With rVV10, we obtain for a 2D sheet of AlGa$_{2}$N$_{3}$ (#42) (2 layers) an electron affinity of 3.71 eV.

With PBE+D3(BJ), we obtain for a sheet of Ga3Se2S (Cm) (2 layers) (remark: doubtful) an electron affinity of 4.16 eV.

With hybrid DFT (HSE06), we obtain for the (10-10) surface of 4H-SiC (P63mc) (8.0 Å film, hydrogen-capped) an electron affinity of 1.90 eV.

Calculations on a 2D sheet of Ge$_{2}$AsP with PBE+D3(BJ) yield an electron affinity of 3.71 eV.

Calculations on a sheet of In2SeS (R3m) (4 layers) with rVV10 (remark: doubtful) yield an electron affinity of 5.09 eV.

With DFT (LDA), we obtain for the (110) surface plane of thortveitite (scandium pyrosilicate) (#12) (5.1 Å film) an electron affinity of 3.70 eV.

Calculations on the (001) surface of NaBiO2 (C2/c) (4.8 Å film) with DFT (PBE) yield an electron affinity of 2.37 eV.

Calculations on a 2D sheet of 1T-stannic selenide (3 layers) with DFT (PBE) yield an electron affinity of 5.04 eV. Experimentally, SnSe2 (P-3m1) has an electron affinity of 5.18 eV (n-type).